Formula, Space group, System, Functional, Remark, Result
0.25 ML O(fcc)/Ir(111)-(2×2), -, "Al atom (bonded to 2 C and Cl, and to O of the surface) of intact adsorbed AlMe2Cl, coverage 0.98 per nm²", r2SCAN ΔSCF on r2SCAN+rVV10 geometries, "not checked against measurements; at best metastable, as a reacted form is lower", "Al 2p3/2 CLS (reference: Al bonded to 2 C and Cl in AlMe2Cl gas, WF of the adsorbate-free surface added) -2.17 eV; initial-state part of the Al 2p3/2 shift (relative to Al bonded to 2 C and Cl in gaseous AlMe2Cl, after adding the adsorbate-free surface's work function) -0.12 eV; final-state (screening) part of the Al 2p3/2 shift (relative to Al bonded to 2 C and Cl in gaseous AlMe2Cl, after adding the adsorbate-free surface's work function) -2.05 eV"
zinc blende Si0.5Ge0.5, "F-43m, #216", "B_{Ge}-V_{Si} pair, an ordered alloy, net spin 2 μB at charge -1 and 1 μB at charge -2", r2SCAN, the spin is unsure; the pair isn't bound at some charges; such values missed their lab check, emission bandwidth at 0 K for electron capture by a center of charge -1 0.04 eV; FWHM at 0 K of the luminescence from hole capture by a centre of charge -2 0.10 eV
amorphous In-Ga-Zn oxide (In:Ga:Zn = 4:2:3), -, "Ga atom (neighbours O at 1.83, 1.84 and 1.87 Å; H at 1.64 Å; nearest metal Ga at 3.18 Å; 1.64 Å from the defect) at an O vacancy holding one H (charge +1; as H on metal; the missing O was bonded to 2 In and 2 Ga; nearest metals Ga at 1.8 Å, Ga at 2.1 Å, In at 2.5 Å, In at 2.5 Å and Zn at 3.2 Å)", LAK ΔSCF on r2SCAN geometries, "not checked against measurements; a learned potential made the glass; without the cell's charged background, about 0.2 eV higher per unit of positive charge", ΔEB(Ga 2p) with respect to the pristine-film Ga average 0.23 eV
gaseous OsOCl, -, name: chlorooxoosmium, B2GP-PLYP-D3(BJ)//ωB97X-D3(BJ), not checked against measurements; spin-contaminated, vertical electron affinity (VEA) 1.89 eV